Simulation summary

We ran DD-PBE0 on HSE06 geometries on Sn on Hf's site next to Sn on Hf's site in monoclinic HfO2 [P21/c] (charge +1, spin 1/2, about C1 symmetry, nucleus: Sn with 7 O at 2.03 to 2.36 Å, part of the defect, 2.17 Å from the atom with the most spin) (remark: the isotropic part lacks core polarization) and found that its Fermi contact term of the ¹¹⁹Sn hyperfine interaction is 125 MHz and its anisotropic ¹¹⁹Sn hyperfine coupling constant b (A∥ = a + 2b) is 4.96 MHz.